DFT results

amorphous gallium zinc oxide with an atomic Ga:Zn ratio of 5:1, Ga atom (bonded to 5 O; 3.23 Å from the defect) at an O vacancy with one H 2.2 Å away (charge -1; as H on metal; the missing O was bonded to 2 Ga and 1 Zn; the metals nearest to the vacant site are Ga at 1.4 Å, Ga at 1.6 Å, Zn at 2.4 Å, Ga at 2.7 Å and Zn at 3.1 Å) / r2SCAN meta-GGA (remark: such values missed their lab check; a learned potential made the glass; metals trap two of the electrons) / ⁷¹Ga quadrupolar coupling constant C_Q: 14.0 MHz / asymmetry η$_Q$ of the quadrupole coupling tensor: 0.29
amorphous In-Ga-Zn oxide (In:Ga:Zn = 1:4:1), Ga atom (bonded to 5 O; to 4 O without the defect; 3.18 Å from the defect) at an O vacancy (charge +2; the missing O was bonded to 3 Ga; nearest metals Ga at 2.4 Å, Ga at 2.8 Å, Ga at 2.9 Å, Ga at 3.2 Å and Ga at 3.3 Å) / r2SCAN meta-GGA (remark: such values missed their lab check; a learned potential made the glass; includes a lasting rearrangement of the glass) / ⁷¹Ga quadrupolar coupling constant C_Q: 16.7 MHz / asymmetry η$_Q$ of the quadrupole coupling tensor: 0.36
amorphous indium gallium oxide with an atomic In:Ga ratio of 1:2, Ga atom (bonded to 5 O at 1.84 to 2.21 Å), quenched sample no. 5, free of defects / r2SCAN meta-GGA (remark: such values missed their lab check; a learned potential made the glass) / ⁷¹Ga quadrupolar coupling constant C_Q: 16.8 MHz / asymmetry η$_Q$ of the quadrupole coupling tensor: 0.77
glassy Ga$_2$O$_3$, Ga atom (with a share of the trapped electrons; neighbours O at 1.89, 1.90 and 1.90 Å; nearest metal Ga at 2.44 Å; 3.6 Å from the defect) at interstitial H (charge -1; as a hydroxyl; nearest metals Ga at 2.4 Å, Ga at 2.5 Å, Ga at 2.6 Å, Ga at 2.6 Å and Ga at 2.9 Å) / HSE06 on r2SCAN geometries (remark: such values missed their lab check; a learned potential made the glass; metals trap two of the electrons; includes a lasting rearrangement of the glass) / ⁷¹Ga quadrupolar coupling constant C_Q: -28.7 MHz / asymmetry η$_Q$ of the quadrupole coupling tensor: 0.37
amorphous Ga-Zn oxide (Ga:Zn = 2:1), Ga atom (bonded to 4 O at 1.83 to 1.88 Å), defect-free, quenched sample 4 / r2SCAN meta-GGA (remark: such values missed their lab check; a learned potential made the glass) / ⁷¹Ga quadrupolar coupling constant C_Q: 6.2 MHz / asymmetry η$_Q$ of the quadrupole coupling tensor: 0.24
amorphous mixed oxide of indium, gallium and zinc in the atomic proportions 1:3:2, Ga atom (bonded to 4 O; 3.56 Å from the defect) at interstitial H (charge +1; as a hydroxyl; nearest metals Zn at 2.3 Å, In at 2.6 Å, Ga at 2.8 Å, Zn at 2.9 Å and Ga at 2.9 Å) / LAK on r2SCAN geometries (remark: such values missed their lab check; a learned potential made the glass; includes a lasting rearrangement of the glass) / ⁷¹Ga quadrupolar coupling constant C_Q: 11.8 MHz
amorphous mixed oxide of indium, gallium and zinc in the atomic proportions 2:3:1, Ga atom (bonded to 4 O; 3.68 Å from the defect) at an O vacancy with one H 3.0 Å away (charge -1; as H on metal; the missing O was bonded to 2 Ga and 1 Zn; the metals nearest to the vacant site are Zn at 1.8 Å, In at 2.0 Å, In at 2.5 Å, Ga at 3.3 Å and Ga at 3.5 Å) / HSE06 on r2SCAN geometries (remark: such values missed their lab check; a learned potential made the glass; metals trap two of the electrons, and in HSE06 such forms are almost never as stable as charge +1; includes a lasting rearrangement of the glass) / ⁷¹Ga quadrupolar coupling constant C_Q: -17.2 MHz
amorphous gallium zinc oxide with an atomic Ga:Zn ratio of 1:1, Ga atom (bonded to 4 O; 3.11 Å from the defect) at interstitial H (charge -1; as H on metal; nearest metals Zn at 1.6 Å, Zn at 1.8 Å, Ga at 3.1 Å, Ga at 3.2 Å and Zn at 3.3 Å) / HSE06 on r2SCAN geometries (remark: such values missed their lab check; a learned potential made the glass; usually not the lowest form at this charge) / ⁷¹Ga quadrupolar coupling constant C_Q: 14.3 MHz
amorphous gallium zinc oxide with an atomic Ga:Zn ratio of 1:2, Ga atom (bonded to 5 O; 3.47 Å from the defect) at an O vacancy (charge +2; the missing O was bonded to 4 Zn; nearest metals Zn at 2.4 Å, Zn at 2.5 Å, Zn at 2.7 Å, Zn at 2.8 Å and Zn at 3.2 Å) / HSE06 on r2SCAN geometries (remark: such values missed their lab check; a learned potential made the glass; the sign means little, as η is near 1) / ⁷¹Ga quadrupolar coupling constant C_Q: 19.0 MHz
amorphous In-Ga-Zn oxide (In:Ga:Zn = 3:2:1), Ga atom (bonded to 4 O; 3.98 Å from the defect) at an O vacancy holding one H (charge +1; as H on metal; the missing O was bonded to 3 In; nearest metals In at 2.0 Å, In at 2.5 Å, In at 3.2 Å, In at 3.3 Å and Ga at 3.5 Å) / LAK on r2SCAN geometries (remark: such values missed their lab check; a learned potential made the glass) / ⁷¹Ga quadrupolar coupling constant C_Q: 23.5 MHz
amorphous In-Ga-Zn oxide (In:Ga:Zn = 1:2:1), Ga atom (bonded to 4 O; 3.53 Å from the defect) at interstitial H (charge +1; as a hydroxyl; nearest metals Ga at 2.4 Å, Zn at 2.6 Å, Ga at 2.7 Å, Ga at 3.3 Å and In at 3.4 Å) / HSE06 on r2SCAN geometries (remark: such values missed their lab check; a learned potential made the glass) / ⁷¹Ga quadrupolar coupling constant C_Q: 13.1 MHz
amorphous indium gallium oxide with an atomic In:Ga ratio of 1:5, Ga atom (bonded to 5 O; 3.88 Å from the defect) (the lower in coupling of 2 such) at an O vacancy (charge 0; the missing O was bonded to 3 Ga; nearest metals Ga at 1.4 Å, Ga at 1.6 Å, Ga at 2.8 Å, Ga at 3.2 Å and Ga at 3.4 Å) / r2SCAN meta-GGA (remark: such values missed their lab check; a learned potential made the glass) / ⁷¹Ga quadrupolar coupling constant C_Q: 6.8 MHz / asymmetry η$_Q$ of the quadrupole coupling tensor: 0.40
amorphous mixed oxide of indium, gallium and zinc in the atomic proportions 1:3:6, Ga atom (neighbours O at 1.82, 1.83 and 1.88 Å; H at 1.61 Å; nearest metal Zn at 2.91 Å; 1.61 Å from the defect) at an O vacancy holding two H (charge 0; as two H on metals; the missing O was bonded to 1 Ga and 3 Zn; nearest metals Ga at 1.6 Å, Zn at 2.1 Å, Zn at 2.2 Å, Zn at 2.7 Å and Zn at 3.4 Å) / LAK on r2SCAN geometries (remark: such values missed their lab check; a learned potential made the glass) / ⁷¹Ga quadrupolar coupling constant C_Q: 8.3 MHz / asymmetry η$_Q$ of the quadrupole coupling tensor: 0.19
amorphous indium gallium oxide with an atomic In:Ga ratio of 1:1, Ga atom (bonded to 4 O; to 5 O without the defect; 2.27 Å from the defect) at an O vacancy holding one H (charge -1; as H on metal; the missing O was bonded to 2 In and 2 Ga; nearest metals Ga at 1.9 Å, In at 2.1 Å, In at 2.2 Å, Ga at 2.3 Å and Ga at 3.6 Å) / HSE06 on r2SCAN geometries (remark: such values missed their lab check; a learned potential made the glass; metals trap two of the electrons, and in HSE06 such forms are almost never as stable as charge +1) / ⁷¹Ga quadrupolar coupling constant C_Q: 32.5 MHz